formula  space group  case  method  remark  result
monoclinic Cd3 Cl8 Li2  C2/m  -  r2SCAN  -  lattice thermal conductivity along a at 300 K by the Boltzmann equation in r2SCAN 1.10 W/(m K); lattice thermal conductivity along b at 300 K by the Boltzmann equation in r2SCAN 1.71 W/(m K); lattice thermal conductivity along c at 300 K by the Boltzmann equation in r2SCAN 1.78 W/(m K); free path beyond which half of the heat is carried at 300 K by the Boltzmann equation in r2SCAN 32.3 nm; mean lattice thermal conductivity with one isotope of each element at 300 K by the Boltzmann equation in r2SCAN 1.52 W/(m K); share of the heat-carrying phonons' scattering that is by four-phonon collisions at 300 K by the Boltzmann equation in r2SCAN 14.0 %
monoclinic Ge1 O5 Y2  C2/m  temperature: 300  Boltzmann equation in PET-MAD, on a structure that the potential relaxed and DFT didn't  -  share of the lattice thermal conductivity that is tunnelling between modes at 300 K by the Boltzmann equation in a learned potential 3.50 %; share of the heat-carrying phonons' scattering that is by four-phonon collisions at 300 K by the Boltzmann equation in a learned potential 2.5 %; free path beyond which half of the heat is carried at 300 K by the Boltzmann equation in a learned potential 67.3 nm; lattice thermal conductivity along a at 300 K by the Boltzmann equation in a learned potential 10.21 W/(m K); lattice thermal conductivity along b at 300 K by the Boltzmann equation in a learned potential 14.84 W/(m K); lattice thermal conductivity along c at 300 K by the Boltzmann equation in a learned potential 15.16 W/(m K)
Mg4TeSe3  R3m  -  r²SCAN+rVV10  -  calculated band gap 2.17 eV
orthorhombic S1 V1  Pmmn  temperature: 300, grain: 20  Boltzmann equation in r²SCAN  without scattering by spins  mean lattice thermal conductivity at 300 K by the Boltzmann equation in r2SCAN 19.51 W/(m K); lattice thermal conductivity in its worst direction at 300 K by the Boltzmann equation in r2SCAN 16.39 W/(m K); ratio of the best direction's lattice thermal conductivity to the worst's at 300 K by the Boltzmann equation in r2SCAN 1.45; mean lattice thermal conductivity in r2SCAN at 300 K in grains of 20 nm 7.7 W/(m K)
triclinic O6 Re1 Tl3  P1̄  (102) surface  r2SCAN  -  surface energy 0.16 J/m2
cubic Hf2 Ir1  Fd3̄m  -  r2SCAN  -  shear modulus 52 GPa; Young's modulus 141 GPa
trigonal S1 Se1 Ti1  P3̄m1  -  r²SCAN+rVV10  -  bulk modulus 39 GPa
Cs2CdTiO4  I-4  -  r2SCAN  -  net moment 0.00 μB/atom
BeMn(BO3)2  R-3  -  r²SCAN+U  -  shear modulus 107 GPa; Young's modulus 272 GPa
rhombohedral Ba2 I1 P1  R3̄m  -  r²SCAN+rVV10  -  net moment 0.00 μB/atom
orthorhombic As2 Pb1 Te4  Pnma  -  r²SCAN+rVV10  -  volume 30.4 Å³/atom
tetragonal Pd2 Sb2 Sr1 Ti1  I4̄2d  temperature: 300  Boltzmann equation in r²SCAN  -  mean lattice thermal conductivity in r2SCAN at 300 K 1.44 W/(m K); lattice thermal conductivity in its worst direction at 300 K by the Boltzmann equation in r2SCAN 1.36 W/(m K); ratio of the best direction's lattice thermal conductivity to the worst's at 300 K by the Boltzmann equation in r2SCAN 1.17; mean width of the phonons, as a share of their frequency, at 300 K by the Boltzmann equation in r2SCAN 1.80 %; share of the lattice thermal conductivity that is tunnelling between modes at 300 K by the Boltzmann equation in r2SCAN 12.00 %
Tc5Si3  I4/mcm  (111) surface  r2SCAN  -  work function 4.62 eV
TeO2  Fdd2  -  HSEsol  -  net moment 0.00 μB/atom
K2NiF6  R-3m  temperature: 300  Boltzmann equation in r²SCAN  -  mean lattice thermal conductivity in r2SCAN at 300 K 0.90 W/(m K); lattice thermal conductivity in its worst direction at 300 K by the Boltzmann equation in r2SCAN 0.65 W/(m K); ratio of the best direction's lattice thermal conductivity to the worst's at 300 K by the Boltzmann equation in r2SCAN 1.59; mean width of the phonons, as a share of their frequency, at 300 K by the Boltzmann equation in r2SCAN 5.60 %; share of the lattice thermal conductivity that is tunnelling between modes at 300 K by the Boltzmann equation in r2SCAN 27.00 %
monoclinic Cd13 Cs12 Te22  P2  -  HSE06  -  calculated band gap 0.00 eV